Simulation summary

Ta<sub>2</sub>Nb<sub>4</sub>AsP<sub>5</sub> (Imm2), uniaxial strain ε = +3% along [001] / r²SCAN / longest Ta–X distance (X = first-shell neighbor) 2.598 Å / average lateral strain -0.744 %